Simulation summary

With HSE06 (partly with r2SCAN force constants) + T-matrix and Boltzmann transport, we obtain for the Li$_\text{C}$ defect in 3C-carborundum [F-43m] (net charge +3, off-centre Li in the optimised geometry, akin to an interstitial with an adjacent vacancy, scattering by mobile carriers omitted) (remark: the same calculation in r2SCAN missed its lab check on dopants that give free carriers; the defect's scattering is probably a little low; may not be converged in the phonon mesh; rough, as it's largely extrapolated to long waves; from a small supercell, whose images affect the defect strongly) a lattice thermal conductivity at 300 K (1e21 defects/cm³) of 89.0 W/(m K).